{"compound": "ordered Sn0.5Si0.5O2", "space_group": "P-3m1", "method": "rigid-ion Morse (force field)", "lowest optical phonon at the zone centre (negative if imaginary) [cm⁻¹]": -218.2}
{"compound": "PbSn4S5", "space_group": "I4/mmm", "method": "PET-OMat-S (machine-learned potential)", "lowest optical phonon at the zone centre (negative if imaginary) [cm⁻¹]": -56.83}
{"compound": "NiAs-type molybdenum mononitride", "system": "-3% uniaxial strain along [1-100]", "method": "PET-OMAD-S (machine-learned potential)", "lowest optical phonon at the zone centre (negative if imaginary) [cm⁻¹]": 172.9}
{"compound": "ZrTaSi2", "space_group": "Pmm2", "method": "PET-MAD-S 1.6 (machine-learned potential)", "remark": "doubtful: it relaxed to a cell whose proportions differ from the given one's by over 8%", "lowest optical phonon at the zone centre (negative if imaginary) [cm⁻¹]": 160.9}
{"compound": "In2GaAlSb4", "space_group": "P3m1", "method": "PBEsol", "lowest optical phonon at the zone centre (negative if imaginary) [cm⁻¹]": 27.60}
{"compound": "InCuNiSn", "space_group": "F-43m", "method": "PET-OMat-S (machine-learned potential)", "lowest optical phonon at the zone centre (negative if imaginary) [cm⁻¹]": -42.25}
{"compound": "ordered Mg0.5Zn0.5O", "space_group": "P3m1", "system": "+2.4% biaxial strain in the (0001) plane, other dimensions held", "method": "PBE", "lowest optical phonon at the zone centre (negative if imaginary) [cm⁻¹]": 135.2, "mean electronic relative permittivity": 3.865}
{"compound": "Al2PN", "space_group": "P-4m2", "method": "PBE", "lowest optical phonon at the zone centre (negative if imaginary) [cm⁻¹]": 211.6}
{"compound": "GaP", "system": "sheet", "method": "PET-OMAD-S (machine-learned potential)", "lowest optical phonon at the zone centre (negative if imaginary) [cm⁻¹]": -48.81}
{"compound": "WMo", "space_group": "Cmme", "system": "+2% biaxial strain in the (010) plane", "method": "MACE-MPA-0 (machine-learned potential)", "lowest optical phonon at the zone centre (negative if imaginary) [cm⁻¹]": 88.77}
{"compound": "BaTi2HfO6", "space_group": "R32", "method": "SevenNet-0 (machine-learned potential)", "lowest optical phonon at the zone centre (negative if imaginary) [cm⁻¹]": -188.3}
{"compound": "Pb3Zn3TeS2Se3", "space_group": "P31m", "method": "PBE", "lowest optical phonon at the zone centre (negative if imaginary) [cm⁻¹]": 27.08}